PrCu3ScTc3O12 in R-3 (transition: Curie) was studied in HSE06 fit to orders, where its mean-field T$_C$ from exchange constants fitted to HSE06 energies of magnetic configurations equals 342 K and its HSE06 Weiss constant from a fit to ordered spin states equals -557 K. BaSiBi in P1 was studied in DFT-r2SCAN, where its E$_{form}$ equals -0.55 eV/atom. Within r²SCAN+rVV10, MnScTi$_4$Se$_{12}$ in P$\bar{3}$1m, trigonal is found to have a volume of 22.0 Å³/atom. Within DFT-r2SCAN, the (111) surface plane of Sc$_2$ZnAl$_3$ in Fmmm, orthorhombic is found to have an electron work function of 3.95 eV. CuHfO$_3$ in P2$_1$, monoclinic was studied in DFT-r2SCAN, where its maximum local magnetic moment equals 0.61 μ_B, its spontaneous magnetization equals 0.00 T and its energy of the lowest non-ferromagnetic order relative to the ferromagnetic state equals -41 meV per magnetic atom. W$_{10}$O$_3$N$_{15}$ in P3m1, trigonal was studied in DFT-HSE06, where its E (HSE06) equals 327 GPa, its G$_{HSE06}$ equals 125 GPa, its HSE06 bulk modulus equals 287 GPa and its Z$_{ac}$ equals 73.7 MRayl. Mg$_2$AsN$_3$ in Cmc2$_1$, orthorhombic was studied in DFT-HSE06, where its computed minimum direct band gap equals 4.22 eV and its computed E$_g$^SOC equals 4.10 eV. Within DFT-r2SCAN, CrNb$_{21}$O$_{17}$ in P4/mmm, tetragonal (remark: the magnetic order is undecided) is found to have a maximum local magnetic moment of 0.64 μ_B, a spontaneous magnetization of 0.01 T, a Fermi-level spin polarization magnitude of 1 % and an energy of the lowest non-ferromagnetic order relative to the ferromagnetic state of 0.4 meV per magnetic atom. Nb$_4$Mo$_9$N$_{14}$ in P6$_3$/m, hexagonal was studied in DFT-r2SCAN, where its bulk modulus B equals 310 GPa. Within r²SCAN+U, MnFe$_3$In$_3$RhO$_{12}$ in P6$_3$/mmc, hexagonal is found to have a bulk modulus B of 193 GPa. Within r²SCAN+U, Tb2Ru2O7 in Fd-3m is found to have a volume of 12.0 Å³/atom. Within DFT-r2SCAN, Nb4Mo2AlBi in Pmmm is found to have a computed band-gap energy of 0.00 eV.